{"compound": "Cl diffusion toward the bulk at the Si/Ti-terminated (131) face of TiSi₂ in the C54 phase", "system": "axes a < b < c, 1.4 Cl atoms/nm², from its most stable site on the surface to that 2.15 to 4.3 Å deep", "method": "BEEF-vdW + harmonic transition-state theory on rescaled rev-vdW-DF2 geometries and vibrations", "remark": "not checked against measurements; rough, as the saddle is mainly a motion of other atoms; the saddle leads to a state with a displaced host atom", "base-10 logarithm of the rate constant in s⁻¹ at 200 °C": -62.0, "base-10 logarithm of the rate constant in s⁻¹ at 300 °C": -49.2, "base-10 logarithm of the rate constant in s⁻¹ at 400 °C": -40.1}